Simulation summary

At the PBEsol level, Pb5SnS2Te4 (Pm) (-3.6% biaxial strain in the (100) plane) shows an energy relative to the unstrained cell of 18.22 meV/atom and a mean in-plane stress, positive in tension of -2.667 GPa. At the PET-OMat-S (machine-learned potential) level, WRh (Pmma) (+2.4% biaxial strain in the (010) plane, other dimensions held) shows an energy relative to the unstrained cell of 33.26 meV/atom and a mean in-plane stress, positive in tension of 14.21 GPa.